Calculated properties

Crystal; Symmetry; System; Theory; Remark; Result
reaction SiH4* + Cl* → SiH3* + HCl* on Sc/Si-terminated ScSi(010) (axes c < a < b); -; -; harmonic transition-state theory on optB88-vdW//rev-vdW-DF2; "the same calculation in rev-vdW-DF2 missed its lab check on barriers; the program warned about an electronic state; freeing the products takes more than this barrier; probably too high; no saddle, and the path may rise further; a reactant or product has no intact minimum"; "log10 k_fwd (s⁻¹ per site, unit coverages) at 200 °C -13.0; log10 k_fwd (s⁻¹ per site, unit coverages) at 300 °C -8.2; log10 k_fwd (s⁻¹ per site, unit coverages) at 400 °C -4.8"
amorphous indium-zinc oxide (5:1 In:Zn); -; "O atom (bonded to 3 In and 1 Zn; 3.33 Å from the defect) at interstitial H (charge +1; as a hydroxyl; nearest metals In at 2.4 Å, Zn at 2.5 Å, In at 2.6 Å, Zn at 2.9 Å and In at 3.2 Å)"; r2SCAN meta-GGA; "such values missed their lab check; a learned potential made the glass"; "¹⁷O quadrupole coupling C_Q (eQV_zz/h) -3.03 MHz; quadrupole asymmetry parameter η 0.78"
bixbyite indium oxide; Ia-3; hydrogen-on-oxygen substitution, charge +1, no free-carrier scattering, 1e20 defects/cm³; HSE06 (partly with r²SCAN force constants) + T-matrix and Boltzmann transport; "the same calculation in r2SCAN missed its lab check on dopants that give free carriers; the defect's scattering is probably a little low; rough, as an atom is too loosely held to be harmonic"; "LTC at 300 K with a 20 nm boundary MFP 3.37 W/m-K; LTC at 300 K with a 100 nm boundary MFP 5.06 W/m-K; LTC at 300 K with a 1000 nm boundary MFP 7.89 W/m-K"
amorphous SiO2 with 4.1 OH per nm²; -; etch step (*O)3SiF + H2O(g) + H2O(g) → (*O)2SiF(OH) + *OH + H2O(g) (H2O breaking the Si-O back bond, with a second H2O as the proton's relay), at the Si that starts bonded to F at 1.58, O at 1.60, O at 1.61 and O at 1.63 Å, whose 1.61 Å bond breaks, 1.45 nm² cell; HSE06-D3(BJ)//r²SCAN+rVV10; "one patch of a glass that a learned potential made; one site of one small amorphous model; other bonds change too; the reference surface relaxed to a lower form; the surface is metastable, as it has a lower form"; "computed gap between the highest occupied and lowest unoccupied levels of the thin slab, surface states included, after the step and loss of any gaseous product 7.48 eV; slab HOMO energy vs. vacuum after reaction, with any gas-phase product removed -9.02 eV; E_LUMO − E_vac of the slab (after the step, any gaseous product desorbed) -1.54 eV"
the transition state of the gas-phase silylation NiCl2 + Si2H6 → Ni(SiH3)Cl + SiH3Cl; -; triplet path; ωB97X-V; -; "magnitude of the imaginary wavenumber 241 cm^-1; internuclear distance R(Ni–Si) of the additional bond between the two reactant fragments 2.30 angstrom; Ni-Si MBO (additional reactant–reactant bond) 0.53; internuclear distance R(Ni–H) of the additional bond between the two reactant fragments 1.78 angstrom; Ni-H MBO (additional reactant–reactant bond) 0.29; total Hirshfeld charge of the reactant 1 fragment -0.19 e"
a-Al2O3 with a surface OH coverage of 7.2 per nm²; -; "MoO2Cl2 adsorbed on a full inhibitor layer of hexafluoroacetylacetone (enol) (bound by Hhfac + OH* → C5HO2F6* + H2O; 2.7 per nm²), 1.11 nm² cell"; optB88-vdW//r²SCAN+rVV10; "not checked against measurements; one patch of a glass that a learned potential made; the slab has a lower form"; molecular adsorption energy, E(surface + molecule) − E(surface) − E(molecule) -0.58 eV
clean m-ZrO2(-111); -; "Si atom (in C3H10NSi; bonded to N and 3 C) of reacted SiMe3(NHSiMe3) (split into C3H9Si (on O) and C3H10NSi (on Zr)), coverage 0.75 per nm²"; r²SCAN on r²SCAN+rVV10 geometries; other products may be lower; "Bader effective charge of silicon in the ground state 2.85 e; Bader charge of Si with the core hole (hole charge included) 2.10 e; adsorbate Bader electron gain in the core-hole state (overstates charge transfer) 0.18"
H diffusion along the Σ9 (114)[1-10] symmetric tilt grain boundary in bcc Mo; -; -; r2SCAN meta-GGA; this method missed its lab check; "E_a along [1-10], with any defect formation energy included 0.27 eV; E_a along [22-1], with any defect formation energy included 0.99 eV; change in diffusion activation energy from bulk to boundary (direction of lowest activation energy) 0.10 eV; E_a,gb(min) − E_a,bulk + ΔE_seg -0.79 eV"
the gas-phase dissociation IrCp(SMe2) → Ir(SMe2) + Cp; -; -; r²SCAN-D4//ωB97X-D3(BJ); "not checked against measurements; a ground state's spin is unsure"; D_0 3.47 eV
Ru(0001)-p(2×2)-O (θ = 1/4, hcp sites); -; intact adsorbed CF3COOH, coverage 0.99 per nm²; r²SCAN on r²SCAN+rVV10 geometries; -; work function Φ of the adsorbate/substrate system 5.25 eV
reaction SiH4* → SiH3* + H* on Si-terminated CoSi2(111) precovered with 3.6 CO per nm²; -; 1.12 nm² cell; r²SCAN+rVV10//rev-vdW-DF2; "the same calculation in rev-vdW-DF2 missed its lab check on clean surfaces' barriers; the clean surface's value is doubtful"; TS energy shift, covered minus clean surface, gas-referenced 0.90 eV
the reaction TaCl5* → TaCl4* + Cl* on Si-terminated TaSi2(10-12); -; -; harmonic transition-state theory on r²SCAN+rVV10//rev-vdW-DF2; the same calculation in rev-vdW-DF2 missed its lab check on barriers; "log10 of the rate constant of the forward reaction in s⁻¹ at 200 °C 10.3; log10 of the rate constant of the forward reaction in s⁻¹ at 300 °C 10.8; log10 of the rate constant of the forward reaction in s⁻¹ at 400 °C 11.1; base-10 logarithm of the per-site reverse rate constant in s⁻¹ at 300 °C and unit coverages 5.6; base-10 logarithm of the reactive sticking coefficient at 300 °C 0.0"
gas-phase reaction Al(N(CH3)2)2Cp → Al(CH3NCH2)Cp + HN(CH3)2; -; -; optB88-vdW//PBE0-D3(BJ); "the same calculation in ωB97M-V missed its lab check on main-group barriers; the saddle lies below the separated products"; ΔH‡_298 (single step) 196.8 kJ/mol
amorphous InGaZnO4; -; "Ga atom (bonded to 4 O; 3.24 Å from the defect) at an O vacancy holding one H (charge -1; as H on metal; the missing O was bonded to 2 In, 1 Ga and 1 Zn; nearest metals In at 1.6 Å, In at 2.0 Å, Zn at 2.2 Å, Ga at 3.3 Å and Ga at 3.4 Å)"; HSE06 on r²SCAN geometries; "such values missed their lab check; a learned potential made the glass; metals trap two of the electrons, and in HSE06 such forms are almost never as stable as charge +1"; NQCC C_Q for Ga-71 26.0 MHz
clean (2 × 1) Si(001) surface; -; band of the scissor of SiH2 bonded to Ge and Si (one mode per cell) at the reacting site after the step Si2H6(g) → Si2H5* + H* (at neighbouring atoms of two dimers in one row (bare Si and bare Ge)), 2.4 nm² cell; rev-vdW-DF2; the product may have lower forms; harm. freq. 881 cm^-1
near-interface Ga dangling bond with three N back-bonds at Si3N4 on both polar faces of GaN; -; 0.6 Å into the GaN from interface 1, the Ga face, (0001), of GaN against Si3N4, total charge 0, reaction: Ga-H + H′2 → Ga-H′ + HH′; HSE06 + transition-state theory with a kT/h prefactor; "one path at one site in one model; the H2 is bound to the site; not checked against measurements"; "log10 of the ZPE-corrected forward rate constant in s⁻¹ at 125 °C 3.4; log10 of the ZPE-corrected forward rate constant in s⁻¹ at 400 °C 7.5"
zinc-blende gallium arsenide; -; arsenic vacancy neighboring hydrogen in an interstitial position, charge -1, spin 1/2, about C1 symmetry, nucleus: Ga with 4 As at 2.45 to 2.46 Å, 4.13 Å from the atom with the most spin; PBEsol on HSE06 geometries; this charge is never the stable one; site spin magnetisation (Voronoi-cell integration) 0.029 electrons
wurtzite zinc oxide; P63mc; gold-on-zinc substitution, charge -1, Au relaxed off the site, no free-carrier scattering, 1e20 defects/cm³; HSE06 (partly with r²SCAN force constants) + T-matrix and Boltzmann transport; "the same calculation in r2SCAN missed its lab check on dopants that give free carriers; the defect's scattering is probably a little low; the longest shear waves are probably too slow"; "average defect scattering rate of 0.5 THz phonons from the force-constant difference alone 0.042 ns⁻¹; average defect scattering rate of 1 THz phonons from the force-constant difference alone 0.60 ns⁻¹"
organosilicate glass (SiCOH) with two methyl groups to three Si (modelled as Si27C18O45H54); -; one H2O molecule, at one cell's bottleneck, in a ring of 7 Si and 7 O atoms, centred 2.22 Å from the nearest atom of the undisturbed glass, closest contact H to H 1.95 Å; transition-state theory on r²SCAN+rVV10; "not checked against measurements; the glass is a bond-switching model; may hold only below about 10^5 Pa; a lower path may be missing; uncertain by an order of magnitude or more; a real film may be far more permeable"; decimal logarithm of the permeability P (mol m⁻¹ s⁻¹ Pa⁻¹) of that simulation cell in the dilute-gas limit at 25 °C -16.8
8-layer stack of BN in Ab Bc Ca Ab Bc Ca Ab Bc stacking; -; sites lettered from the bottom, anions in capitals; r²SCAN+rVV10; not checked against measurements; "layer 6 character of the valence-band maximum (bottom layer = 1) 0.00 %; layer 7 character of the valence-band maximum (bottom layer = 1) 0.00 %; layer 8 character of the valence-band maximum (bottom layer = 1) 0.00 %; conduction band edge at M with respect to the vacuum level above the slab -1.074 eV; CBM weight on layer 1 from the bottom 0.00 %; CBM weight on layer 2 from the bottom 0.00 %"
Rh_2/Si0.5Ge0.5(100)-(2×1) with each surface dimer atom capped by one H; -; lowest form found, including any reaction with the surface; HSE06+D3(BJ)//r²SCAN+rVV10; "the same calculation in r2SCAN+rVV10 missed its lab check; an atom lies within the surface; it reacts with the surface, and a lower structure may well be missing"; "island binding energy per atom with respect to well-separated adatoms (> 0 if bound) 0.05 eV; cluster binding energy per atom with respect to atoms in vacuum (> 0 if bound) 4.35 eV"
gas-phase dissociative electron attachment e⁻ + Cu(OMe)2 → Cu(OMe) + OCH3⁻; -; -; ωB97M-V//ωB97X-D3(BJ); "not checked against measurements; the double hybrid and the other functionals disagree"; 0 K thermochemical threshold energy 1.00 eV
gas-phase dissociative ionization e⁻ + MoCpF2 → MoF2 + Cp⁺ + 2 e⁻; -; -; ωB97M-V//ωB97X-D3(BJ); "not checked against measurements; a ground state's spin is unsure"; 0 K thermochemical threshold energy 11.89 eV
Co on Mo's site in free-standing monolayer 2H-MoTe2; -; -; HSE06 hybrid DFT; "the defect holds the carrier little better than the perfect sheet does; such values missed their lab check"; "(1−/2−) charge transition level above the VBM 1.63 eV; (1−/2−) charge transition level below the CBM -0.06 eV; ε(-1/-2) vs. vacuum -3.59 eV"